Calculated properties

Hf₀.₅Zr₀.₅O₂:(Gd,F) in the polar Pca2₁ phase, 12.5% cation-site Gd and 6.25% anion-site F, 0 GPa, Hf₁₄Zr₁₄Gd₄O₆₀F₄ quasirandom supercell, single configuration | r²SCAN+rVV10 | average clamped static dielectric constant 22.2 | clamped static relative permittivity along a (long axis) 19.7 | ε22(0), electronic plus ionic, at fixed strain 22.8 | clamped static relative permittivity along the polar axis c 24.1
Hf₀.₅Zr₀.₅O₂ in the tetragonal P42/nmc structure with Li replacing 6.25% of the cations, charge-balanced by vacancies on 4.69% of the O sites, 0 GPa, Hf₁₅Zr₁₅Li₂O₆₁ quasirandom supercell, single configuration | hybrid DFT (HSE06) (remark: the same calculation in r2SCAN+rVV10 missed its lab check; the tetragonal cell is distorted, and is tetragonal only on average; the cell is held, and may deform if free; nearer to cubic than to tetragonal) | average clamped static dielectric constant 38.1 | ε_min^S (static, smallest principal value) 30.4 | second-largest principal static permittivity at constant strain 34.3 | highest principal static relative permittivity at constant strain 49.7
monoclinic (P21/c) Hf0.5Zr0.5O2 with Sr on 3.12% of the cation sites, compensating vacancies on 1.56% of the O sites and uncompensated vacancies on 1.56% of the O sites, stress-free, one quasi-random Zr16Hf15SrO62 cell | DFT (PBEsol) (remark: not checked against measurements) | average clamped static dielectric constant 19.7 | mean optical dielectric constant 5.35 | ε_min^S (static, smallest principal value) 16.1 | second-largest principal static permittivity at constant strain 20.7 | highest principal static relative permittivity at constant strain 22.4
tetragonal (P42/nmc) ZrO2 with Ge on 6.25% of the cation sites and Ce on 6.25% of the cation sites, stress-free, one quasi-random Zr28Ge2Ce2O64 cell | DFT (r2SCAN) (remark: the same calculation in r2SCAN+rVV10 missed its lab check) | average clamped static dielectric constant 33.1 | ε_min^S (static, smallest principal value) 30.7 | second-largest principal static permittivity at constant strain 31.0 | highest principal static relative permittivity at constant strain 37.6
perovskite CaTiO₃ with 1 La_Ca and 1 Li_Ca substitutions in 8 formula units, minimum-energy configuration among those sampled, fully optimized, Pm symmetry, a ≤ b ≤ c in pseudocubic notation, monodomain, clamped-cell response at 0 K | DFT (LDA) (remark: the same calculation in r2SCAN+rVV10 missed its lab check; the perovskite cell's tilts and polarity may come from its cation order; the cell is polar, so this may be a frozen ferroelectric's response; r2SCAN+rVV10 overestimates undoped CaTiO3's permittivity) | average static permittivity ⟨εs⟩ 103 | static dielectric constant along a 108 | static dielectric constant along b 147 | static permittivity parallel to the c axis 54.9
Hf₀.₇₅Zr₀.₂₅O₂ in the tetragonal P42/nmc structure with Ca replacing 6.25% of the cations, charge-balanced by vacancies on 3.12% of the O sites, 0 GPa, Hf₂₃Zr₇Ca₂O₆₂ quasirandom supercell, single configuration | DFT (r2SCAN) (remark: the same calculation in r2SCAN+rVV10 missed its lab check; the tetragonal cell is distorted, and is tetragonal only on average; linear only in small fields) | average clamped static dielectric constant 31.7 | ε_min^S (static, smallest principal value) 27.0 | second-largest principal static permittivity at constant strain 28.9 | highest principal static relative permittivity at constant strain 39.1
ZrO₂:(Ba,W) in the polar Pca2₁ phase, on 3.12% and 3.12% of cation sites respectively, 0 GPa, Zr₃₀BaWO₆₄ quasirandom supercell, single configuration | DFT (LDA) | average clamped static dielectric constant 26.6 | clamped static relative permittivity along a (long axis) 22.8 | ε22(0), electronic plus ionic, at fixed strain 29.4 | clamped static relative permittivity along the polar axis c 27.6
polar orthorhombic (Pca21) Hf0.5Zr0.5O2 with La on 6.25% of the cation sites, Y on 6.25% of the cation sites and compensating vacancies on 3.12% of the O sites, stress-free, one quasi-random Hf14Zr14La2Y2O62 cell | DFT (LDA) | average clamped static dielectric constant 24.7 | clamped static relative permittivity along a (long axis) 21.5 | ε22(0), electronic plus ionic, at fixed strain 25.5 | clamped static relative permittivity along the polar axis c 27.2
La,Y-codoped m-HfO₂ (P21/c), 3.12% La and 3.12% Y per cation site, compensating V_O on 1.56% of O sites, 0 GPa, Hf₃₀LaYO₆₃ quasirandom supercell, single configuration | r²SCAN+rVV10 | average clamped static dielectric constant 17.7 | ε_min^S (static, smallest principal value) 14.9 | second-largest principal static permittivity at constant strain 18.6 | highest principal static relative permittivity at constant strain 19.6
BaTiO₃–BaSnO₃ perovskite superlattice with (111) orientation, (m, n) = (2, 2) cation planes, relaxed to stress σ = 0, SG R-3m, pc axes a ≤ b ≤ c, single domain, T = 0 K, const. strain | r²SCAN+rVV10 with PBEsol's Born charges and ε∞ (remark: this method missed its lab check; its symmetry isn't settled) | average static permittivity ⟨εs⟩ 2870 | cross-plane static dielectric constant κ 39.1 | static dielectric constant along a 2870 | static dielectric constant along b 2870 | static permittivity parallel to the c axis 2870
Zr-site-substituted SrZrO₃ in the perovskite structure (4 Hf per 8 f.u.), constant-strain, single-domain values at 0 K for one stress-free quasirandom P-1 structure, pseudocubic axes ordered a ≤ b ≤ c | r²SCAN+rVV10 with PBEsol's Born charges and ε∞ (remark: this method missed its lab check) | average static permittivity ⟨εs⟩ 30.7 | static dielectric constant along a 31.8 | static dielectric constant along b 30.1 | static permittivity parallel to the c axis 30.1
polar orthorhombic (Pca21) ZrO2 with Y on 12.5% of the cation sites and compensating vacancies on 3.12% of the O sites, (001) film at 0% biaxial strain, one quasi-random Zr28Y4O62 cell | DFT (r2SCAN) (remark: not checked against measurements; a more distorted form of the stress-free polar phase is lower) | average clamped static dielectric constant 26.0 | clamped out-of-plane dielectric constant of the film (static) 30.8 | mean optical dielectric constant 4.83 | clamped static relative permittivity along a (long axis) 21.1 | ε22(0), electronic plus ionic, at fixed strain 26.1 | clamped static relative permittivity along the polar axis c 30.8
tetragonal (P42/nmc) HfO2 with Y on 3.12% of the cation sites and F on 1.56% of the anion sites, stress-free, one quasi-random Hf31YO63F cell | DFT (PBEsol) (remark: the same calculation in r2SCAN+rVV10 missed its lab check; linear only in small fields; functionals disagree widely) | average clamped static dielectric constant 135.7 | ε_min^S (static, smallest principal value) 18.6 | second-largest principal static permittivity at constant strain 124.2 | highest principal static relative permittivity at constant strain 264.4
anatase TiO₂:Bi,F (1 Bi replacing Ti, 1 F replacing O, 16-formula-unit cell), lowest-energy configuration located, no residual stress, space group Pm, ideal anatase a ≤ b, single domain, 0 K, constant-strain (clamped) conditions | DFT (PBEsol) (remark: the same calculation in r2SCAN+rVV10 missed its lab check; functionals give different space groups; the cell is polar, so this may be a frozen ferroelectric's response) | average static permittivity ⟨εs⟩ 47.9 | static dielectric constant along a 60.9 | static dielectric constant along b 54.5 | static permittivity parallel to the c axis 28.2
Ge-doped polar orthorhombic Hf₀.₇₅Zr₀.₂₅O₂ (Pca2₁) with Ge on 6.25% of cation sites, 0 GPa, Hf₂₃Zr₇Ge₂O₆₄ quasirandom supercell, single configuration | DFT (LDA) | average clamped static dielectric constant 22.9 | clamped static relative permittivity along a (long axis) 19.2 | ε22(0), electronic plus ionic, at fixed strain 25.3 | clamped static relative permittivity along the polar axis c 24.1
polar orthorhombic (Pca21) HfO2 with La on 12.5% of the cation sites, Si on 6.25% of the cation sites and compensating vacancies on 3.12% of the O sites, stress-free, one quasi-random Hf26La4Si2O62 cell | r²SCAN+rVV10 | average clamped static dielectric constant 23.8 | clamped static relative permittivity along a (long axis) 22.0 | ε22(0), electronic plus ionic, at fixed strain 25.3 | clamped static relative permittivity along the polar axis c 24.3
polar orthorhombic (Pca21) ZrO2 with Ba on 3.12% of the cation sites and Mo on 3.12% of the cation sites, stress-free, one quasi-random Zr30BaMoO64 cell | DFT (PBEsol) | average clamped static dielectric constant 29.8 | clamped static relative permittivity along a (long axis) 24.8 | ε22(0), electronic plus ionic, at fixed strain 32.8 | clamped static relative permittivity along the polar axis c 31.8
8-formula-unit BaTiO₃ perovskite supercell with 3 La substituted for Ba and 3 Al for Ti, a single quasirandom cell relaxed at zero stress, Cm, a ≤ b ≤ c in the pseudocubic frame, one domain at 0 K, clamped strain | r²SCAN+rVV10 with PBEsol's Born charges and ε∞ (remark: this method missed its lab check; functionals disagree over twofold along one direction; the cell is polar, so this may be a frozen ferroelectric's response) | average static permittivity ⟨εs⟩ 197 | static dielectric constant along a 64.3 | static dielectric constant along b 264 | static permittivity parallel to the c axis 264
rutile TiO2 with 4 Zn for Ti and 8 Sb for Ti in 12 formula units, lowest arrangement found, stress-free, space group P42/mnm, the ideal rutile cell's axes a ≤ b, single domain at 0 K and fixed strain | DFT (PBEsol) (remark: the same calculation in r2SCAN+rVV10 missed its lab check; the gap is narrow, which makes responses unsure; undoped rutile TiO2 comes out much too soft) | average static permittivity ⟨εs⟩ 13.2 | static dielectric constant along a 14.3 | static dielectric constant along b 14.3 | static permittivity parallel to the c axis 10.9
rock-salt SrO supercell with 4 of its 16 Sr atoms replaced by Mg, single SQS realization, relaxed to zero stress then held at constant strain, P1 symmetry, a ≤ b ≤ c in the pseudocubic frame, monodomain state at 0 K | DFT (PBEsol) (remark: the same calculation in r2SCAN+rVV10 missed its lab check) | average static permittivity ⟨εs⟩ 24.1 | static dielectric constant along a 32.8 | static dielectric constant along b 18.2 | static permittivity parallel to the c axis 21.1
Hf₀.₂₅Zr₀.₇₅O₂:Al (12.5 cat%) in the monoclinic P21/c phase with compensating V_O on 3.12% of sites, 0 GPa, Zr₂₁Hf₇Al₄O₆₂ quasirandom supercell, single configuration | DFT (PBEsol) | average clamped static dielectric constant 19.7 | ε_min^S (static, smallest principal value) 16.3 | second-largest principal static permittivity at constant strain 21.1 | highest principal static relative permittivity at constant strain 21.9
m-phase ZrO₂ (P21/c) containing germanium at 6.25% and titanium at 6.25% of all cations, 0 GPa, Zr₂₈Ge₂Ti₂O₆₄ quasirandom supercell, single configuration | DFT (PBEsol) | average clamped static dielectric constant 22.9 | ε_min^S (static, smallest principal value) 18.5 | second-largest principal static permittivity at constant strain 23.5 | highest principal static relative permittivity at constant strain 26.9
polar orthorhombic (Pca21) ZrO2 with C on 3.12% of the anion sites and compensating vacancies on 3.12% of the O sites, stress-free, Zr32C2O60 cell | r²SCAN+rVV10 | average clamped static dielectric constant 27.0 | clamped static relative permittivity along a (long axis) 22.3 | ε22(0), electronic plus ionic, at fixed strain 27.9 | clamped static relative permittivity along the polar axis c 30.7
tetragonal (P42/nmc) HfO2 with La on 3.12% of the cation sites and H on 1.56% of the anion sites, stress-free, one quasi-random Hf31LaO63H cell | DFT (r2SCAN) (remark: the same calculation in r2SCAN+rVV10 missed its lab check; the tetragonal cell is distorted, and is tetragonal only on average; the cell is held, and may deform if free; linear only in small fields; functionals disagree widely) | average clamped static dielectric constant 168.6 | ε_min^S (static, smallest principal value) 18.5 | second-largest principal static permittivity at constant strain 95.0 | highest principal static relative permittivity at constant strain 392.3
m-phase ZrO₂ (P21/c) containing strontium at 3.12% and niobium at 6.25% of all cations, 0 GPa, Zr₂₉Nb₂SrO₆₄ quasirandom supercell, single configuration | DFT (r2SCAN) | average clamped static dielectric constant 21.4 | ε_min^S (static, smallest principal value) 17.1 | second-largest principal static permittivity at constant strain 22.7 | highest principal static relative permittivity at constant strain 24.5
Hf₀.₅Zr₀.₅O₂:(La,Mo) in the polar Pca2₁ phase, on 12.5% and 6.25% of cation sites respectively, 0 GPa, Hf₁₃Zr₁₃La₄Mo₂O₆₄ quasirandom supercell, single configuration | DFT (PBEsol) | average clamped static dielectric constant 29.5 | clamped static relative permittivity along a (long axis) 23.2 | ε22(0), electronic plus ionic, at fixed strain 33.5 | clamped static relative permittivity along the polar axis c 31.8
m-phase Hf₀.₅Zr₀.₅O₂ (P21/c) containing strontium at 6.25% and tantalum at 12.5% of all cations, 0 GPa, Hf₁₃Zr₁₃Ta₄Sr₂O₆₄ quasirandom supercell, single configuration | DFT (PBEsol) | average clamped static dielectric constant 20.8 | ε_min^S (static, smallest principal value) 16.6 | second-largest principal static permittivity at constant strain 21.9 | highest principal static relative permittivity at constant strain 23.7
8-formula-unit CaTiO₃ perovskite supercell with 1 Nd substituted for Ca and 1 Al for Ti, single SQS realization, relaxed to zero stress then held at constant strain, P1 symmetry, a ≤ b ≤ c in the pseudocubic frame, monodomain state at 0 K | r²SCAN+rVV10 with PBEsol's Born charges and ε∞ (remark: this method missed its lab check; the perovskite cell's tilts and polarity may come from its cation order; the cell is polar, so this may be a frozen ferroelectric's response; r2SCAN+rVV10 overestimates undoped CaTiO3's permittivity) | average static permittivity ⟨εs⟩ 154 | static dielectric constant along a 153 | static dielectric constant along b 195 | static permittivity parallel to the c axis 115
Hf₀.₂₅Zr₀.₇₅O₂ in the tetragonal P42/nmc structure with Ba replacing 3.12% of the cations, charge-balanced by vacancies on 1.56% of the O sites, 0 GPa, Zr₂₄Hf₇BaO₆₃ quasirandom supercell, single configuration | hybrid DFT (HSE06) (remark: the same calculation in r2SCAN+rVV10 missed its lab check; the tetragonal cell is distorted, and is tetragonal only on average) | average clamped static dielectric constant 33.1 | ε_min^S (static, smallest principal value) 21.2 | second-largest principal static permittivity at constant strain 34.7 | highest principal static relative permittivity at constant strain 43.4
HfO₂:(La,H) in the polar Pca2₁ phase, 6.25% cation-site La and 3.12% anion-site H, 0 GPa, Hf₃₀La₂O₆₂H₂ quasirandom supercell, single configuration | hybrid DFT (HSE06) | average clamped static dielectric constant 21.2 | clamped static relative permittivity along a (long axis) 18.7 | ε22(0), electronic plus ionic, at fixed strain 22.5 | clamped static relative permittivity along the polar axis c 22.4
polar orthorhombic (Pca21) Hf0.75Zr0.25O2 with Gd on 6.25% of the cation sites and compensating vacancies on 1.56% of the O sites, stress-free, one quasi-random Hf23Zr7Gd2O63 cell | hybrid DFT (HSE06) | average clamped static dielectric constant 22.0 | clamped static relative permittivity along a (long axis) 19.1 | ε22(0), electronic plus ionic, at fixed strain 23.2 | clamped static relative permittivity along the polar axis c 23.5
tetragonal P42/nmc ZrO₂:Al (12.5% of cation sites) with compensating vacancies on 3.12% of O sites, the dopants clustered on adjacent sites, no external stress, supercell composition Zr₂₈Al₄O₆₂ | DFT (LDA) (remark: the same calculation in r2SCAN+rVV10 missed its lab check; the tetragonal cell is distorted, and is tetragonal only on average) | average clamped static dielectric constant 31.5 | ε_min^S (static, smallest principal value) 21.4 | second-largest principal static permittivity at constant strain 30.6 | highest principal static relative permittivity at constant strain 42.4